Computed values

Crystal	Case	Functional	Remark	Result
an isolated pair of neutral K and Ba atoms	lowest electronic state found, spin-unrestricted	scalar-relativistic r2SCAN	-	net number of unpaired spins (0.25 Å apart) 1; net number of unpaired spins (0.4 Å apart) 1; net number of unpaired spins (0.45 Å apart) 1; net number of unpaired spins (0.5 Å apart) 1; net number of unpaired spins (0.6 Å apart) 1; net number of unpaired spins (0.7 Å apart) 1
single gas-phase pair of neutral Na and W atoms	lowest electronic state found, unrestricted calculation	scalar-relativistic r2SCAN	-	net number of unpaired spins (1.2 Å apart) 3; net number of unpaired spins (1.3 Å apart) 3; net number of unpaired spins (1.4 Å apart) 3; net number of unpaired spins (1.5 Å apart) 3; net number of unpaired spins (1.6 Å apart) 5; net number of unpaired spins (1.8 Å apart) 5
an isolated pair of neutral Ca and Bi atoms	lowest electronic state found, spin-unrestricted	scalar-relativistic r2SCAN	-	net number of unpaired spins (2.2 Å apart) 1; net number of unpaired spins (2.4 Å apart) 1; net number of unpaired spins (2.6 Å apart) 1
single gas-phase pair of neutral Zn and Cd atoms	lowest electronic state found, unrestricted calculation	scalar-relativistic r2SCAN	-	net number of unpaired spins (0.35 Å apart) 0.00; net number of unpaired spins (0.4 Å apart) 0.00; net number of unpaired spins (0.45 Å apart) 0.00; net number of unpaired spins (0.5 Å apart) 2; net number of unpaired spins (0.6 Å apart) 2; net number of unpaired spins (0.7 Å apart) 2
single gas-phase pair of neutral He and Cr atoms	lowest electronic state found, unrestricted calculation	scalar-relativistic r2SCAN	-	net number of unpaired spins (0.6 Å apart) 0.00; net number of unpaired spins (0.7 Å apart) 4; net number of unpaired spins (0.8 Å apart) 4; net number of unpaired spins (0.9 Å apart) 4; net number of unpaired spins (1 Å apart) 4; net number of unpaired spins (1.1 Å apart) 4
single gas-phase pair of neutral Ni and Ge atoms	lowest electronic state found, unrestricted calculation	scalar-relativistic r2SCAN	spin-contaminated, so the true ground state's may differ	net number of unpaired spins (1 Å apart) 2; net number of unpaired spins (2 Å apart) 0.00
single gas-phase pair of neutral Sb and Ba atoms	lowest electronic state found, unrestricted calculation	scalar-relativistic r2SCAN	-	net number of unpaired spins (0.35 Å apart) 1; net number of unpaired spins (0.4 Å apart) 1; net number of unpaired spins (0.45 Å apart) 1; net number of unpaired spins (0.5 Å apart) 1; net number of unpaired spins (0.6 Å apart) 3; net number of unpaired spins (0.7 Å apart) 1
single gas-phase pair of neutral Mo and I atoms	lowest electronic state found, unrestricted calculation	scalar-relativistic CCSD(T)	unlike r2SCAN's	net number of unpaired spins (1.2 Å apart) 1; net number of unpaired spins (1.6 Å apart) 3
single gas-phase pair of neutral F and Sn atoms	lowest electronic state found, unrestricted calculation	scalar-relativistic ωB97M-V	unlike r2SCAN's	net number of unpaired spins (0.4 Å apart) 1; net number of unpaired spins (0.5 Å apart) 1; net number of unpaired spins (1 Å apart) 1
single gas-phase pair of neutral Rh and Os atoms	lowest electronic state found, unrestricted calculation	scalar-relativistic PBE0	unlike r2SCAN's	net number of unpaired spins (0.8 Å apart) 5; net number of unpaired spins (1.8 Å apart) 1
single gas-phase pair of neutral Sc and I atoms	lowest electronic state found, unrestricted calculation	scalar-relativistic CCSD(T)	less sure, as one determinant describes the pair poorly; unlike r2SCAN's	net number of unpaired spins (2.4 Å apart) 0.00
single gas-phase pair of neutral Li and Co atoms	lowest electronic state found, unrestricted calculation	scalar-relativistic Hartree-Fock	unlike r2SCAN's	net number of unpaired spins (0.7 Å apart) 2; net number of unpaired spins (0.8 Å apart) 2; net number of unpaired spins (0.9 Å apart) 2
single gas-phase pair of neutral O and Cd atoms	lowest electronic state found, unrestricted calculation	scalar-relativistic r2SCAN	-	net number of unpaired spins (0.5 Å apart) 0.00; net number of unpaired spins (0.6 Å apart) 0.00; net number of unpaired spins (0.7 Å apart) 0.00; net number of unpaired spins (0.8 Å apart) 0.00; net number of unpaired spins (0.9 Å apart) 0.00; net number of unpaired spins (1 Å apart) 0.00
an isolated pair of neutral Se and Xe atoms	lowest electronic state found, spin-unrestricted	scalar-relativistic ωB97M-V	unlike r2SCAN's	net number of unpaired spins (0.45 Å apart) 2
single gas-phase pair of neutral Mg and Ag atoms	lowest electronic state found, unrestricted calculation	scalar-relativistic r2SCAN	-	net number of unpaired spins (0.5 Å apart) 3; net number of unpaired spins (0.6 Å apart) 1; net number of unpaired spins (0.7 Å apart) 1; net number of unpaired spins (0.8 Å apart) 3; net number of unpaired spins (0.9 Å apart) 3; net number of unpaired spins (1.2 Å apart) 1
single gas-phase pair of neutral V and Rh atoms	lowest electronic state found, unrestricted calculation	scalar-relativistic CCSD(T)	less sure, as one determinant describes the pair poorly; unlike r2SCAN's	net number of unpaired spins (0.6 Å apart) 2
an isolated pair of neutral Ti and Te atoms	lowest electronic state found, spin-unrestricted	scalar-relativistic MP2	unlike r2SCAN's	net number of unpaired spins (1.1 Å apart) 0.00; net number of unpaired spins (1.8 Å apart) 0.00
an isolated pair of neutral As and In atoms	lowest electronic state found, spin-unrestricted	scalar-relativistic r2SCAN	-	net number of unpaired spins (1.5 Å apart) 0.00; net number of unpaired spins (1.6 Å apart) 0.00; net number of unpaired spins (1.8 Å apart) 0.00; net number of unpaired spins (2 Å apart) 2; net number of unpaired spins (2.2 Å apart) 2; net number of unpaired spins (2.4 Å apart) 2
an isolated pair of neutral Rh and Ir atoms	lowest electronic state found, spin-unrestricted	scalar-relativistic r2SCAN	spin-contaminated, so the true ground state's may differ	net number of unpaired spins (0.45 Å apart) 2; net number of unpaired spins (0.7 Å apart) 2
single gas-phase pair of neutral F and Bi atoms	lowest electronic state found, unrestricted calculation	scalar-relativistic r2SCAN	spin-contaminated, so the true ground state's may differ	net number of unpaired spins (0.35 Å apart) 0.00
single gas-phase pair of neutral Sc and Y atoms	lowest electronic state found, unrestricted calculation	scalar-relativistic PBE0	unlike r2SCAN's	net number of unpaired spins (0.8 Å apart) 0.00; net number of unpaired spins (2.2 Å apart) 0.00
single gas-phase pair of neutral Ba and Bi atoms	lowest electronic state found, unrestricted calculation	scalar-relativistic ωB97M-V	unlike r2SCAN's	net number of unpaired spins (0.7 Å apart) 3
single gas-phase pair of neutral Br and I atoms	lowest electronic state found, unrestricted calculation	scalar-relativistic Hartree-Fock	unlike r2SCAN's	net number of unpaired spins (0.7 Å apart) 4
single gas-phase pair of neutral Ca and Zn atoms	lowest electronic state found, unrestricted calculation	scalar-relativistic MP2	less sure, as one determinant describes the pair poorly; unlike r2SCAN's	net number of unpaired spins (0.3 Å apart) 0.00